Computed values

Calculations on a neutral Sb atom on N's site in GaN(11-20) clean surface (1.14 nm² simulation cell) with HSE06-D3(BJ)//r2SCAN+rVV10 (remark: r2SCAN+rVV10 missed its lab check; includes a rearrangement of the surface) yield a segregation energy from the fifth to the second atomic layer (negative if favorable) of -1.14 eV and an E_seg (atomic layer 5 → 3, negative if favorable) of -0.48 eV.